Calculated properties

Ag_{Pd} in Cs2 Pd1 Sb2 (C2/c, no. 15) (1 in 6) was studied in PBEsol, where its substitution energy E_sub equals 0.93 eV.